First-principles data

At the DFT-PBEsol level, rhombohedral AgZn₅AlSn (space group R3m) shows an E_f of 0.09 eV per atom. According to DFT-PBEsol, tetragonal CaRuO₂S (space group P4/mmm) (in the SrRuO₂S lattice) has an electronic density of states near the Fermi level (within about 0.2 eV) of 0.636 states/eV per atom and a spin polarisation near the Fermi level of 14.35 %. According to SevenNet-l3i5 (machine-learned potential), tetragonal BaSr₂Hf₃O₉ (space group P4/mmm) (remark: without LO-TO splitting) has a highest phonon wavenumber at q = 0 (without LO–TO splitting) of 758 cm^-1. According to DFT (r2SCAN), TaNSe (space group P21/c) (-0.8% uniaxial strain along [010]) has a maximum distance from Se to its first-shell neighbors of 3.514 Å.